Calculated properties

Ta4Nb (I4/m), neutral Nb vacancy, 25-atom cell, Nb-rich | r²SCAN+SOC (remark: doubtful: it includes the strain energy of another functional's geometry) | formation enthalpy 3.1 eV
Mo3S2SeTe3 (Cm), nanosheet, 2L | HISS | theoretical VBM–CBM gap 1.2 eV
Ag3Au2In2 (C2/m), Pd_Ag (next to 5 Ag, 4 Au and 3 In), 1 out of 12 | r2SCAN | average DOS within approximately ±0.4 eV of the Fermi level 0.261 states/eV per atom
BaMoFeP2 (I-4m2) | PBEsol | volume 19 Å3/atom
AlGa3La3 (P-1) | PBEsol | average DOS within approximately ±0.4 eV of the Fermi level 0.635 states/eV per atom
CoIN2O2 (Pnma) | HSE06+D3(BJ) | theoretical width of the largest electronic gap close to E_F 2.489 eV | theoretical E_gap (HOMO-LUMO) 2.489 eV
stannite Cu2HgSe4Sn, Be_Sn, 1 out of 4 | BEEF-vdW | substitution energy 0.2 eV
La2Y2Ge2O (I4/mmm), (100) surface, 6.8 Å film | PBEsol | average DOS within approximately ±0.2 eV of the Fermi level 1.066 states/eV per atom